DFT results

When hexagonal diamond silicon in P63/mmc (under uniaxial strain of +1% in the [1-100] direction) is calculated with PW91, the theoretical minimum direct energy gap is 0.874 eV. Experimentally, unstrained Si (Fd-3m) has a smallest direct gap of 3.5 eV (298 K, at zone centre).